First-principles data

Within r2SCAN, GdSmLi2F8 (I-4) is found to have an E(next same-spin CB) − E(lowest CB) of 0.00 eV, an energy separation to the opposite-spin conduction band minimum of 1.73 eV, an effective hole mass of 25 m₀, a m_dh* of 16 m₀, an effective valence band density of states (300 K) of 1.6e+21 per cm³ and a spacing between the uppermost valence band and the next one of like spin of 0.01 eV.
Within r2SCAN, Gd2GeB2O8 (Pbcn) is found to have an E(next same-spin CB) − E(lowest CB) of 0.00 eV, an effective hole mass of 9.7 m₀, a m_dh* of 17 m₀, an effective valence band density of states (300 K) of 1.7e+21 per cm³ and a spacing between the uppermost valence band and the next one of like spin of 0.00 eV.
CoCeRb2O4 (I-4) was studied in r2SCAN+U, where its E(next same-spin CB) − E(lowest CB) equals 0.00 eV, its effective hole mass equals 7.0 m₀, its m_dh* equals 5.2 m₀, its effective valence band density of states (300 K) equals 3e+20 per cm³ and its spacing between the uppermost valence band and the next one of like spin equals 0.11 eV.
MgGd2GeO6 (R-3) was studied in r2SCAN, where its E(next same-spin CB) − E(lowest CB) equals 0.00 eV, its effective hole mass equals 2.3 m₀, its m_dh* equals 7.9 m₀, its effective valence band density of states (300 K) equals 5.5e+20 per cm³ and its spacing between the uppermost valence band and the next one of like spin equals 0.15 eV.
Within r2SCAN+U, monoclinic FeNa3F6 is found to have an E(next same-spin CB) − E(lowest CB) of 0.00 eV, an effective hole mass of 35 m₀, a m_dh* of 20 m₀, an effective valence band density of states (300 K) of 2.3e+21 per cm³ and a spacing between the uppermost valence band and the next one of like spin of 0.00 eV.
Within r2SCAN, GdSiBO5 (P31) is found to have an E(next same-spin CB) − E(lowest CB) of 0.00 eV, an energy separation to the opposite-spin conduction band minimum of 1.60 eV, an effective hole mass of 2.8 m₀, a m_dh* of 7.6 m₀, an effective valence band density of states (300 K) of 5.2e+20 per cm³ and a spacing between the uppermost valence band and the next one of like spin of 0.39 eV.
Within r2SCAN, β-Gd2B4O9 is found to have an E(next same-spin CB) − E(lowest CB) of 0.00 eV, an effective hole mass of 7.8 m₀, a m_dh* of 8.5 m₀, an effective valence band density of states (300 K) of 6.2e+20 per cm³ and a spacing between the uppermost valence band and the next one of like spin of 0.09 eV.
Within r2SCAN+U, LuCeLi2F8 (I-4) is found to have an E(next same-spin CB) − E(lowest CB) of 0.01 eV, an energy separation to the opposite-spin conduction band minimum of 0.87 eV, a m_dh* of 40 m₀ and an effective valence band density of states (300 K) of 6.3e+21 per cm³.